Simulation summary

Y₃SiN₄H [P6₃mc]
functional: r²SCAN
density: 4.87 g cm⁻³
cohesive energy E_c: 5.86 eV/atom

dimolybdenum trioxide [P6₃/mcm]
functional: r2SCAN+U
density: 6.45 g cm⁻³

Al(AsF₆)F₂ [C2/m]
functional: r²SCAN
density: 3.47 g cm⁻³
decomposition energy (negative if stable): 39 meV/atom
cohesive energy E_c: 4.19 eV/atom

Y2NiBi4 [Pccm]
functional: r2SCAN+rVV10
density: 9.62 g cm⁻³
cohesive energy E_c: 4.02 eV/atom
D(E_F): 0.467 per eV per atom